{"compound": "low cristobalite (SiO2)", "system": "neutral Si vacancy, 24-atom cell", "method": "DFT-PBE", "mean outward shift of the defect site's first shell of neighbours [Å]": -0.154, "largest shift of a host atom [Å]": 0.516}
{"compound": "Sc2Ga2AlN5", "space_group": "R-3m", "system": "neutral antisite Ga on the Al sublattice, 40-atom cell", "method": "DFT-PBEsol", "mean outward shift of the defect site's first shell of neighbours [Å]": 0.037, "largest shift of a host atom [Å]": 0.037}